At the transition-state theory on optB88-vdW//r²SCAN+rVV10 level, the reaction O-[C3H9Si]* + LaCp3 → O-La(C5H5)2* + [C3H9Si]C5H5 (LaCp3 = tris(cyclopentadienyl)lanthanum) at a full inhibitor layer of (dimethylamino)trimethylsilane (bound by SiMe3(NMe2) + H* → SiC3H9* + C2H7N; 2.5 per nm²), less one molecule per cell, on amorphous HfO₂ with 6.7 OH per 100 Å² of surface (1.19 nm² supercell, gas pressure 10 Pa) (remark: not checked against measurements; a spectator ligand has slipped on or left its metal; one patch of a glass that a learned potential made; with estimated vibrations) shows a log10 of the net turnover frequency in s⁻¹ at 150 °C, neglecting competing reactions of -16.5, a log10 of the net turnover frequency in s⁻¹ at 250 °C, neglecting competing reactions of -11.8 and a log10 of the net turnover frequency in s⁻¹ at 350 °C, neglecting competing reactions of -10.2.
According to transition-state theory on rev-vdW-DF2//r²SCAN+rVV10, the reaction Ru(EtCp)2 → C14H17Ru* + H* (by C-H scission; Ru(EtCp)2 = bis(ethylcyclopentadienyl)ruthenium) at a full inhibitor layer of 1,2-ethanedithiol (bound by ethanedithiol → C2H5S2* + ½ H2; 6.1 per nm²) on clean copper (111) surface (1.48 nm² supercell, gas pressure 10 Pa) (remark: not checked against measurements; a surface atom is drawn up, over an unknown barrier; from a constrained structure, not a true saddle; with estimated vibrations) has a log10(k/s⁻¹) from the adsorbed state at 250 °C of -11.3.
At the r²SCAN+rVV10 level, the reaction MoCl5 → MoCl5* (between the inhibitors) at a full inhibitor layer of butanethiol (bound by BuSH → C4H9S* + ½ H2; 6.1 per nm²), less one molecule per cell, on bare W(110) (1.48 nm² cell) (remark: not checked against measurements; the inhibitors move aside, over an unknown barrier; the reference layer relaxed to a lower form; the top may be a constrained point on the way into the layer) shows an apparent activation energy relative to the separated reactants of -1.63 eV.
At the r²SCAN+rVV10 level, the reaction Ru(EtCp)2 → C14H17Ru* + H* (by C-H scission; Ru(EtCp)2 = bis(ethylcyclopentadienyl)ruthenium) at a full inhibitor layer of benzoic acid (bound by PhCOOH → C7H5O2* + ½ H2; 1.9 per nm²), less one molecule per cell, on bare Ru(0001) (1.57 nm² cell) (remark: not checked against measurements; no path to this product was searched; the inhibitors move aside, over an unknown barrier) shows a final-state energy with products adsorbed, relative to reactants at infinite separation of -3.47 eV.